| Formula | Case | Functional | Remark | Equilibrium charge state with EF = E_VBM of GaN [e] | Stable charge q at the GaN conduction-band edge Fermi level position [e] |
|---|---|---|---|---|---|
| near-interface V_Ga, fully strained (pseudomorphic) Al0.5Ga0.5N on GaN(0001) | 4.2 Å into the GaN from interface 2 (N-face (000-1) GaN against Al0.5Ga0.5N), site bonded to 4 N | DFT-r2SCAN | one site in one model; shallow levels aren't counted; the defect moves or rebonds away from this site | 3 | -3 |
| N vacancy with added O near the interface of Si3N4 on the polar faces of GaN | N-face (000-1) GaN/a-Si3N4 interface 2, 1.4 Å into the Si3N4 | DFT-HSE06 | one site in one model; shallow levels aren't counted | 1 | -1 |
| N replacing O near the interface between an Al2O3 overlayer and GaN(0001) | Al2O3/GaN interface #2 (N-polar, (000-1)), 1.1 Å on the amorphous Al2O3 side, bonded to 3 Al | DFT-r2SCAN | one site in one model; shallow levels aren't counted | 0.00 | -1 |
| near-interface V_Ga-H defect in an Al2SiO5/GaN(0001) stack | 3.5 Å from the Al2SiO5/Ga-face GaN(0001) interface (interface 1), on the GaN side | TASK | one site in one model; shallow levels aren't counted; the defect moves or rebonds away from this site; includes a wider rearrangement of the stack; a more oxidized form may be more stable | 4 | -2 |